clean W(110), F atom (bonded to 2 W of the surface; one of 2 alike) of the adsorbed product of the step WF5* → WF4* + F* (earlier: WF6 dissociates at its bond to F), surface coverage 0.88 nm⁻² by r²SCAN+rVV10 (remark: the product may have lower forms) -> shortest F–W bond length to the surface 2.11 Å, maximum bond length r_max(F–W_surf) 2.12 Å, height above the topmost non-hydrogen atom of the adsorbate-free surface 1.6 Å
Al(N(CH3)2)2F adsorbed on the Al/Ru-terminated RuAl(110) surface by optB88-vdW//rev-vdW-DF2 (remark: the same calculation in rev-vdW-DF2 missed its lab check on binding energies) -> free energy of adsorption with harmonic vibrational contributions at 200 °C and 10 Pa -1.35 eV, free energy of adsorption with harmonic vibrational contributions at 300 °C and 10 Pa -1.03 eV, free energy of adsorption with harmonic vibrational contributions at 400 °C and 10 Pa -0.72 eV
a single Ru adatom at an A step (with a square microfacet), with Sb in every third site of its edge, of Ru(0001) by r²SCAN+rVV10 (remark: this method missed its lab check on barriers; the adatom is metastable, as it's lower once it enters or rearranges the surface; the program warned about an electronic state; functionals disagree on its spin; the slab's magnetism may be an artefact; the added element's arrangement is assumed) -> downhill exchange barrier at the step, from the upper edge 0.436 eV, ES barrier for descent by exchange, E_saddle(step) − E_saddle(terrace) 0.177 eV
zinc-blende boron nitride, pair made of substitutional magnesium on the boron site and a nitrogen vacancy, charge -1, spin 1/2, about Cs symmetry, nucleus: N with 4 B at 1.54 to 1.59 Å, 4.12 Å from the atom with the most spin, mean of 2 alike by HSE06 -> ¹⁴N isotropic hyperfine coupling constant 8.05 MHz, axial part b of the ¹⁴N hyperfine interaction (A∥ = a_iso + 2b) 1.04 MHz, ¹⁴N NQCC -0.19 MHz, asymmetry parameter η 0.85, site spin magnetisation (Voronoi-cell integration) 0.019 electrons, integrated s spin density inside the atomic PAW sphere 0.003 electrons
monoclinic zirconia, interstitial oxygen, charge -2, C1 symmetry, atom: the defect's O, with 3 Zr and 4 O as neighbours by r2SCAN -> single-atom spring constant k_max along the stiffest direction with all other atoms clamped 19.1 eV/Å², second-largest eigenvalue of the single-atom Hessian (all other atoms frozen) 16.5 eV/Å², lowest eigenvalue of the single-atom Hessian (all other atoms frozen) 6.37 eV/Å²
HBr on the α-Al2O3(1-102) facet, hydroxylated with 4.1 terminal and 4.1 bridging OH per nm², not dissociated, surface concentration 0.82E14 cm-2 by r²SCAN+rVV10 (remark: not checked against measurements; at best metastable, as a reacted form is lower in r2SCAN+rVV10) -> adsorption energy, defined as E(adsorbate/surface) − E(surface) − E(free adsorbate) -0.43 eV
rutile titanium dioxide (P42/mnm), pair made of substitutional aluminum on the titanium site and hydrogen in an interstitial position, charge +1, spin 1/2, about C1 symmetry, nucleus: O with 3 Ti at 1.95 to 2.00 Å, 2.77 Å from the atom with the most spin by r²SCAN on HSE06 geometries (remark: in a test radical the isotropic part was over 25% off the all-electron value) -> isotropic ¹⁷O HFCC -6.60 MHz, anisotropic ¹⁷O hyperfine coupling constant b (A∥ = a + 2b) -5.14 MHz
conversion of SiF(SiH3)3 and S(O)2(OH)(OOH) to SiF(SiH3)2(OSiH3) and H2SO4 in an aqueous medium, 1 M in pure H2O, no dissociation, no explicit solvent waters by r²SCAN-D4/SMD//B3LYP-D4 (remark: checked against only a few measurements) -> free-energy change ΔG from reactants to products at 25 °C -519.3 kJ/mol
MFM capacitor at V = 0 (film: Pca21 HfO2 (001), both electrodes: W (110)), 8 cation planes thick, bcc W strained to fit the film, abrupt single-domain model, polarization counted from cubic fluorite, with 1/2 N added for each outermost cation at its top interface, polarized away from the top interface by LDA on r²SCAN+rVV10 geometries (remark: not checked against measurements; includes any change in the interface's reconstruction) -> energy relative to the stoichiometric interface (N2 reference at 0 K, uncorrected) -2.51 eV per N added
a Ge vacancy near the interface of SiO2 on relaxed Si0.25Ge0.75(001), 6.1 Å into the Si0.25Ge0.75 from interface 2, at a site bonded to 3 Ge + 1 Si by HSE06 (remark: one site in one model; a nearby site is lower; a lower state of another sort isn't counted; this method missed its lab check) -> (-2/-3) charge transition level above the a-SiO2 VBM 5.17 eV, E_CBM(a-SiO2) − ε(-2/-3) 2.30 eV
w-aluminum nitride, substitutional tantalum on the aluminum site, charge +1, spin 1/2, about Cs symmetry, nucleus: Al with 4 N at 1.88 to 1.91 Å, 3.26 Å from the atom with the most spin by PBEsol on HSE06 geometries -> ²⁷Al C_Q 2.17 MHz, site spin magnetisation (Voronoi-cell integration) 0.016 electrons
amorphous In-Ga-Zn-O (In:Ga:Zn = 2:1:1), O atom (bonded to 2 In and 1 Ga; 2.51 Å from the defect) at an O vacancy holding two H (charge 0; as two H on metals; the missing O was bonded to 1 In, 2 Ga and 1 Zn; nearest metals Ga at 1.7 Å, Zn at 1.8 Å, In at 2.2 Å, Ga at 3.1 Å and In at 3.7 Å) by r2SCAN (remark: such values missed their lab check; a learned potential made the glass; the sign means little, as η is near 1) -> ¹⁷O quadrupolar coupling constant C_Q -4.45 MHz, electric field gradient asymmetry parameter 0.98
wurtzite ZnO alloyed with Li and Y at 8.33% and 8.33% of the cation sites, respectively, no applied stress, one SQS realization with cell contents Zn40Li4Y4O48 by r²SCAN+rVV10 (remark: this method missed its lab check) -> high-frequency relative permittivity ε_∞ perpendicular to c 4.14, extraordinary component of the high-frequency dielectric tensor, E ∥ c 4.16
cubic diamond (Fd-3m) with 3.12% substitution of C by In (dopant density 5.5×10²¹ cm⁻³), neutral dopants in a periodic supercell, undoped r2SCAN lattice parameters by r2SCAN (remark: not checked against measurements) -> computed energy gap change attributable purely to doping-induced lattice strain -0.213 eV
surface reaction Al(CH3)2Cl(ads) → Al(CH3)Cl(ads) + CH3(ads) on Al/Ir-terminated IrAl(110) with preadsorbed Ir at a coverage of 15.6 nm⁻², lateral cell area: 1.02 nm² by harmonic transition-state theory on optB88-vdW//rev-vdW-DF2 (remark: the same calculation in rev-vdW-DF2 missed its lab check on clean surfaces' barriers; may be too fast, as any rise to the separated fragments isn't counted; further bonds break past the saddle) -> log10 of the reaction probability per gas-surface collision at 300 °C 0.0
anion-doped polar o-ZrO2 with 3.12% of the anion sites occupied by N and 1.56% of the O sites vacant as charge compensation, (111) film strained 0% biaxially, Zr32O61N2 model cell, O migrating across the cation planes during uniform switching via Pbcm by r²SCAN+rVV10 (remark: not checked against measurements) -> polarization reversal barrier 147.4 meV per formula unit, ΔE(reversed − initial), same dopant site occupancy 18.8 meV per formula unit, c-axis spontaneous polarization, half the polarization change on switching 66.5 μC/cm², out-of-plane spontaneous polarization 38.8 μC/cm²
breaking of the Si–H bond in SiH2(OH)-H by aqueous OH⁻, extra explicit waters: 3, etchant: 1 M, mechanism: associative by PBE0-D3(BJ)/SMD//B3LYP-D4 (remark: this method missed its lab check; the change with temperature is unreliable) -> per-bond log10 TST rate (rate in s⁻¹) for 1 M etchant at T = 80 °C 4.4
bixbyite In2O3 (Ia-3), Hf on In's site next to interstitial F, charge +1, spin 1/2, on the In site with 6 O at a mean 2.19 Å, about C1 symmetry, nucleus: In with 6 O at 2.11 to 2.24 Å, 4.61 Å from the atom with the most spin by r²SCAN on HSE06 geometries (remark: a lower, rearranged state exists; the isotropic part lacks core polarization) -> isotropic hyperfine coupling constant a_iso for ¹¹⁵In -37.6 MHz, axial hyperfine parameter b for indium-115 (with A∥ = a + 2b) 1.77 MHz
NH2- and NH-covered beta-phase Si3N4(0001) (6.0 and 6.0 per nm², respectively), V atom (in C6H14O3V; bonded to 3 O, and to N of the surface) of the adsorbed product of the step N-H* + VO(OiPr)3 → N-VO(OiPr)2* + iPrOH, surface coverage 0.67 nm⁻² by HSE06 ΔSCF on r²SCAN+rVV10 geometries (remark: not checked against measurements; the product may have lower forms; less sure, as electrons probably drifted into a level that the hole pulls down; less sure for a transition metal in a compound) -> core-level V 2p3/2 binding-energy shift (relative to V bonded to 4 O in gaseous VO(OiPr)3) -1.92 eV
(001) face of silicon (2×1 structure, rest of the surface covered with H), band of the symmetric Ge-H stretch of GeH3 bonded to Ge (one mode per cell) at the reacting site after the step Ge2H6(g) → Ge2H5* + H* (at the two atoms of one dimer (bare Si and bare Ge)), A_cell = 2.4 nm² by rev-vdW-DF2 (remark: not checked against measurements; the product may have lower forms) -> absolute IR intensity A per cell (E-field perpendicular to the surface) 7.9 km/mol
tetragonal molybdenum disilicide (MoSi2) (I4/mmm), free-standing 1.13 nm thick (110) film, 5 layers of atoms, upper face decorated with ordered chlorine adatoms at an areal density of 5.6 nm⁻² by RPBE on rescaled r²SCAN geometries (remark: this method missed its lab check on elements' work functions) -> work function Φ averaged over both faces 5.01 eV
ordered Hf0.5Zr0.5O2 (Pc), pair made of substitutional nitrogen on the oxygen site and substitutional yttrium on the hafnium site, polar orthorhombic phase, Hf and Zr in alternate (001) planes, charge +3, spin 1/2, on the O site with 2 Hf and 1 Zr at a mean 2.11 Å, about C1 symmetry, nucleus: Zr with 6 O at 1.99 to 2.24 Å and 1 N at 2.26 Å, 2.26 Å from the atom with the most spin by PBEsol on HSE06 geometries (remark: the isotropic part is numerically unsure by about 3 MHz; the isotropic part lacks core polarization) -> a_iso(⁹¹Zr) 9.59 MHz
reaction Ti(CH3)2Cp2* + H* → Ti(CH3)Cp2* + CH4* on Si/Ti-terminated C54-TiSi2(131) (axes a < b < c) by harmonic transition-state theory on optB88-vdW//rev-vdW-DF2 (remark: the same calculation in rev-vdW-DF2 missed its lab check on barriers; an adsorbate's ring lies on the surface, and has nearly left its metal; only an estimate, as no saddle converged) -> log10 of the site-normalized backward rate constant in s⁻¹ at unit coverages, 300 °C -6.6
cubic trinickel silicide (Ni3Si) (Pm-3m), substitutional cadmium on the silicon site, chemical potentials bounded by the elemental phases or spontaneous vacancy formation, competing compounds not considered by r2SCAN (remark: not checked against measurements) -> solution energy of Cd under Ni-rich conditions, relative to bulk Cd 1.01 eV, solution energy of Cd under Si-rich conditions, relative to bulk Cd 2.75 eV